We ran HSE06 on r²SCAN geometries on an O atom (bonded to 2 In and 2 Zn; 2.50 Å from the defect) at an O vacancy with one H 4.4 Å away (charge -1; as H on metal; the missing O was bonded to 2 In and 2 Zn; the metals nearest to the vacant site are In at 1.8 Å, In at 2.0 Å, Zn at 2.2 Å, Zn at 3.2 Å and In at 3.5 Å) in indium zinc oxide (amorphous, 2 In per 1 Zn) (remark: such values missed their lab check; a learned potential made the glass; the structure isn't a minimum in HSE06; it may ionize in a larger cell; metals trap two of the electrons, and in HSE06 such forms are almost never as stable as charge +1) and found that its ¹⁷O quadrupolar coupling constant C_Q is 2.03 MHz.